At the r2SCAN+rVV10 level, the band of the symmetric Hf-O stretch of O bonded to C and Hf (mixed with the O-C stretch of CH3 bonded to O; one mode per cell) at the reacting site before the step O-Hf(OMe)3* + H2O → O-Hf(OH)(OMe)2* + MeOH (earlier: Hf(OMe)4 monomer binds at O-H and loses OMe as MeOH) on alpha-cristobalite SiO2 (101) surface carrying 4.9 × 10¹⁴ single silanols/cm² (computational cell 1.6 nm² in area) (remark: not checked against measurements; less sure, as it couples to atoms that were held) shows an out-of-plane IR intensity per cell of 20 km/mol.